Simulation summary

* ScInN2 (R-3m), +3% biaxial strain in the (11-20) plane: GGA-PBEsol (remark: without LO-TO splitting) highest Γ-point phonon frequency 549 cm-1
* Al₃Ga₃NP₅ (Cm): MACE-MPA-0+D3(BJ) (machine-learned potential) (remark: without LO-TO splitting) highest Γ-point phonon frequency 554 cm-1